DFT results

With B2GP-PLYP-D3(BJ)//ωB97X-D3(BJ), we obtain for the gas-phase dissociative ionization e⁻ + SnCl(OEt) → Sn(OEt)⁺ + Cl + 2 e⁻ (remark: not checked against measurements) a 0 K thermochemical threshold energy of 10.44 eV. With r2SCAN+rVV10//rev-vdW-DF2, we obtain for Mo(PhEt)2 adsorbed on Mo(110) precovered with 4.6 CN per nm² (1.75 nm² cell, PhEt: ethylbenzene) (remark: the same calculation in rev-vdW-DF2 missed its lab check on clean surfaces) an E_ads (negative if bound) of -1.96 eV and a shift in adsorption energy vs. the clean surface (positive if weaker) of 0.55 eV.